[MACE-MPA-0 (machine-learned potential)] L10 NiPd in P4/mmm, P4/mmm order with 67% unlike pairs: relative energy taking the P4/mmm atomic ordering with 22% unlike-species pairs as zero = 15.68 meV atom⁻¹
[PET-OMat-S (machine-learned potential)] ScTiN2 in P4/mmm, no. 123, ordered P4/mmm structure with 67% unlike-atom pairs: relative energy taking the P4/mmm atomic ordering with 22% unlike-species pairs as zero = 10.28 meV atom⁻¹